DFT results

SmNaS₂ (space group #166)
functional: HSE
remark: 4f levels left out
computed min. direct gap: 3.85 eV

Cd2Si2As3P (space group C2), (210) surface
functional: r²SCAN
surface energy σ: 0.7 J/m^2

PrPS (space group #62)
functional: r2SCAN+rVV10
cell volume per atom: 22 Å^3/atom

Ge₃SbTe₆ (201̄) surface (space group #11)
functional: r2SCAN+rVV10
surface energy σ: 0.2 J/m^2